Computed values

Crystal  Space group  Method  Result
BiNi$_{2}$FeO$_{6}$  R3  r2SCAN+U  avg. on-site spring constant k of Bi 426 N/m; avg. on-site spring constant k of Ni 204 N/m; avg. on-site spring constant k of Fe 207 N/m; avg. on-site spring constant k of O 186 N/m
In2(N2H6)F8·2H2O  P-1  r2SCAN+rVV10  avg. on-site spring constant k of N 989 N/m; avg. on-site spring constant k of H 238 N/m; avg. on-site spring constant k of In 323 N/m; avg. on-site spring constant k of O 552 N/m; avg. on-site spring constant k of F 107 N/m
InAsO$_{4}$ (indium arsenate)  Pnma  DFT (r2SCAN)  avg. on-site spring constant k of In 260 N/m; avg. on-site spring constant k of As 779 N/m; avg. on-site spring constant k of O 273 N/m
PbCuP$_{2}$O$_{7}$  P2$_{1}$/c  DFT (r2SCAN)  avg. on-site spring constant k of Pb 79 N/m; avg. on-site spring constant k of Cu 196 N/m; avg. on-site spring constant k of P 975 N/m; avg. on-site spring constant k of O 344 N/m
ThCr2Si2-type SmIr$_{2}$Si$_{2}$  -  DFT (r2SCAN)  avg. on-site spring constant k of Sm 117 N/m; avg. on-site spring constant k of Ir 270 N/m; avg. on-site spring constant k of Si 209 N/m
MgBr$_{2}$·2H$_{2}$O  C2/m  r2SCAN+rVV10  avg. on-site spring constant k of Mg 121 N/m; avg. on-site spring constant k of O 584 N/m; avg. on-site spring constant k of H 268 N/m; avg. on-site spring constant k of Br 57 N/m